(101)-oriented alpha-cristobalite SiO2 with 4.9 Q3 Si-OH surface sites per nm², band of the antisymmetric Hf-Cl stretch of Cl bonded to Hf (one mode per cell) at the reacting site after the step Ga-O-H* + HfCl4 → Ga-O-HfCl3* + HCl (earlier: GaMe3 binds at O-H and loses Me as CH4, then H2O replaces the grafted group's Me with OH, releasing CH4 (twice)), in-plane cell area of 1.6 nm² by PBEsol (remark: another conformer than in r2SCAN+rVV10; the product may have lower forms) -> mean length of the bonds involved in the stretch 2.357 Å
β-Si3N4(0001) with 6.0 NH2 and 6.0 NH per nm², band of the Si-N stretch of NH2 bonded to Si (mixed with the motion of the slab's own bonds; 4 modes per cell) at the reacting site after the step Mo(CO)6 → Mo(CO)5* + CO, 1.5 nm² cell by r²SCAN+rVV10 (remark: the product may have lower forms) -> mean length of the bonds involved in the stretch 1.724 Å, Cartesian interatomic force constant along the bond 20.6 eV/Å², contribution of the assigned motion to the band 75 %
Ru(0001), with a quarter layer of O in hcp hollows (2×2), band of the symmetric Ru-O stretch of O bonded to Hf and two Ru (one mode per cell) at the reacting site after the step HfCl4 → HfCl3* + Cl*, in-plane cell area of 1.0 nm² by PBEsol (remark: the product may have lower forms) -> mean length of the bonds involved in the stretch 2.181 Å
Si(111) surface with all other sites capped by H, band of the Si-H stretch of SiH bonded to three Si (2 modes per cell) beside the reacting site before the step B2H6(g) → BH3* + BH3(g) (at two neighbouring top atoms (bare Si and bare Si)), in-plane cell area of 1.2 nm² by r²SCAN+rVV10 -> mean length of the bonds involved in the stretch 1.495 Å, Cartesian interatomic force constant along the bond 15.9 eV/Å²